Simulation summary

Crystal	Symmetry	Case	Functional	Result
GaTe	-	sheet	PET-OMat-S+D3(BJ) (machine-learned potential)	lowest optical phonon frequency at Γ (imaginary shown as negative) 41.27 1/cm
In5N4As	Imm2	-	PBE	lowest optical phonon frequency at Γ (imaginary shown as negative) 56.09 1/cm
S2 Se2 Ta1 W1	P-6m2, No. 187	-	PBE+D3(BJ)	lowest optical phonon frequency at Γ (imaginary shown as negative) 24.03 1/cm
Ge3Hf3N8	C2	-	PET-OMat-S (machine-learned potential)	lowest optical phonon frequency at Γ (imaginary shown as negative) 49.26 1/cm
Al1 As3 Ga2	P3m1, No. 156	-	LDA	lowest optical phonon frequency at Γ (imaginary shown as negative) 56.06 1/cm
Mg2SnGeO6	R3	-	MACE-MPA-0 (machine-learned potential)	lowest optical phonon frequency at Γ (imaginary shown as negative) 194.8 1/cm
tetragonal LiH2N	-	biaxially strained by -3% in the (110) plane	r²SCAN	lowest optical phonon frequency at Γ (imaginary shown as negative) 94.63 1/cm; ε_∞ (isotropic average) 2.638; direction-averaged n(0) 1.624
In1 N4 Sc2 Y1	P2/m, No. 10	-	PET-MAD-S 1.6 (machine-learned potential)	lowest optical phonon frequency at Γ (imaginary shown as negative) 123.9 1/cm